* TiMn6Ge6 [No. 71]: r2SCAN E_f -0.2 eV per atom
* Na2AgI4 [P-1]: r2SCAN E_f -0.9 eV per atom
* Cs2PbHgCl6 [No. 14]: r2SCAN+rVV10 E_f -1.7 eV per atom
* Li2MnSnSe4 [No. 82]: r2SCAN+rVV10 E_f -1.0 eV per atom
* V3Cr2Al2C3 [No. 166], non-spin-polarized: r2SCAN E_f -0.4 eV per atom
* LiCuFe2TeS3 [No. 17]: r2SCAN E_f -0.6 eV per atom
* inverse spinel nickel cobaltite [No. 74]: r2SCAN+U E_f -1.2 eV per atom
* Li3Mn3GeAs2 [No. 189]: r2SCAN E_f -0.4 eV per atom
* NbSeI [No. 216]: optB86b-vdW E_f -0.8 eV per atom
* BaV2F6 [No. 194]: r2SCAN+U E_f -3.3 eV per atom
* cesium orthovanadate (Cs3VO4) [No. 198], non-spin-polarized: r2SCAN+U E_f -2.3 eV per atom
* Li5Co2MnO8 [P-1]: r2SCAN+U E_f -1.9 eV per atom
* Np2Pu3Nb2O12 [C2/m]: r2SCAN E_f -3.3 eV per atom
* BaCuGaH6 [No. 156]: r2SCAN E_f -0.1 eV per atom
* KInI4 [No. 141]: r2SCAN E_f -1.0 eV per atom
* KCr2F6 [Fm-3m]: r2SCAN E_f -3.0 eV per atom
* Al(SO4)F [No. 33]: HSE06 E_f -2.3 eV per atom
* KFeTi2O6 [Imm2]: r2SCAN E_f -2.7 eV per atom
* Li2ReBr6 [No. 162]: r2SCAN+rVV10 E_f -1.0 eV per atom
* SbPO2F6 [P-1]: r2SCAN+D4 E_f -2.5 eV per atom
* potassium tetrachloroborate (KBCl4) [No. 173]: PBE E_f -1.4 eV per atom
* zinc-blende LiF [F-43m]: r2SCAN+U E_f -3.1 eV per atom [expt.: LiF (Fm-3m): formation enthalpy = -612 kJ/mol (standard enthalpy)]
* Ta5B3 [I4/mcm]: PBE E_f -0.5 eV per atom
* CsGeCl3 [P212121]: r2SCAN+rVV10 E_f -1.6 eV per atom
* Y2RuGa6 [No. 225]: PBE E_f -0.6 eV per atom
* LiYb2In3 [P-6m2]: r2SCAN E_f -0.4 eV per atom
* Hf5Al3C [P63/mcm]: r2SCAN E_f -0.5 eV per atom
* H3Si2BO4 [No. 80]: PBE E_f -1.6 eV per atom
* Mo(OH)3 [P1]: r2SCAN+rVV10 E_f -1.3 eV per atom
* lithium iron(III) oxide (LiFeO2) [No. 162]: r2SCAN+U E_f -1.9 eV per atom [expt.: LiFeO2 (cubic, Fm-3m): formation enthalpy = -769 kJ/mol (298 K)]
* ScMgGa [No. 194]: r2SCAN E_f -0.5 eV per atom
* Lu2OsCl2 [No. 166], non-spin-polarized: r2SCAN+rVV10 E_f -1.3 eV per atom